r2SCAN gives O at the asymmetric 33.6° grain boundary (-2 -13 5)/(-3 -3 2) (Σ33) in bcc Mo (lowest arrangement found, 2.86 solute atoms per nm²) a minimum O-Mo distance of 2.07 Å, a ⟨q_Bader⟩ of solute O of -1.23 e and a mean atomic volume of the O solutes from Voronoi tessellation of 11.3 Å^3.